DFT results

[r2SCAN+rVV10] orthorhombic Sr2GaSbSe5 (Cmc21), temp. 300 K: 100 × F_cubic/F_harmonic at classical thermal displacements = 20, four-phonon scattering as a percentage of all scattering of heat-carrying phonons = 11, Wigner coherence term as a percentage of total κL = 21
[DFT-r2SCAN] tetragonal Cu4HfS4 (I-42m), temp. 300 K: 100 × F_cubic/F_harmonic at classical thermal displacements = 20, four-phonon scattering as a percentage of all scattering of heat-carrying phonons = 16, Wigner coherence term as a percentage of total κL = 12
[DFT-r2SCAN] monoclinic Zn2GeF8 (C2/m), temp. 300 K: 100 × F_cubic/F_harmonic at classical thermal displacements = 17, four-phonon scattering as a percentage of all scattering of heat-carrying phonons = 18, Wigner coherence term as a percentage of total κL = 14
[DFT-r2SCAN] Mn5Si3-type Y5Si3, temp. 300 K: 100 × F_cubic/F_harmonic at classical thermal displacements = 15, four-phonon scattering as a percentage of all scattering of heat-carrying phonons = 8, Wigner coherence term as a percentage of total κL = 4
[DFT-r2SCAN] monoclinic NaAlMo2O8 (C2/c), temp. 300 K: 100 × F_cubic/F_harmonic at classical thermal displacements = 14, four-phonon scattering as a percentage of all scattering of heat-carrying phonons = 24, Wigner coherence term as a percentage of total κL = 30
[r2SCAN+U] triclinic CuCo2(PO4)2 (P-1), temp. 600 K: 100 × F_cubic/F_harmonic at classical thermal displacements = 20, four-phonon scattering as a percentage of all scattering of heat-carrying phonons = 13, Wigner coherence term as a percentage of total κL = 10
[DFT-r2SCAN] Fe3Al2Si3 (P-1), at 300 K: 100 × F_cubic/F_harmonic at classical thermal displacements = 12, four-phonon scattering as a percentage of all scattering of heat-carrying phonons = 3, Wigner coherence term as a percentage of total κL = 4
[DFT-r2SCAN] orthorhombic ZnGa2O4 (Imma), temp. 600 K: 100 × F_cubic/F_harmonic at classical thermal displacements = 23, four-phonon scattering as a percentage of all scattering of heat-carrying phonons = 12, Wigner coherence term as a percentage of total κL = 8
[DFT-r2SCAN] orthorhombic Nd3TaO7 (C2221), temp. 300 K: 100 × F_cubic/F_harmonic at classical thermal displacements = 15, four-phonon scattering as a percentage of all scattering of heat-carrying phonons = 16, Wigner coherence term as a percentage of total κL = 18
[DFT-r2SCAN] trigonal SrMnRhO6 (P312), temp. 600 K: 100 × F_cubic/F_harmonic at classical thermal displacements = 22, four-phonon scattering as a percentage of all scattering of heat-carrying phonons = 11, Wigner coherence term as a percentage of total κL = 11
[DFT-r2SCAN] orthorhombic Zn3MoN4 (Pmn21), temp. 300 K: 100 × F_cubic/F_harmonic at classical thermal displacements = 16, four-phonon scattering as a percentage of all scattering of heat-carrying phonons = 7, Wigner coherence term as a percentage of total κL = 1
[DFT-r2SCAN] orthorhombic CaYRh2Zn (Imm2), temp. 300 K: 100 × F_cubic/F_harmonic at classical thermal displacements = 21, four-phonon scattering as a percentage of all scattering of heat-carrying phonons = 7, Wigner coherence term as a percentage of total κL = 3